{"formula": "alpha-GaN", "case": "N-site S complexed with F at an interstitial site (S(N)–F(i)), charge 0, Cs symmetry", "xc": "RPBE at r2SCAN's lattice", "mean distance from F to 2 Ga neighbours (for the defect's F) [Å]": 2.016}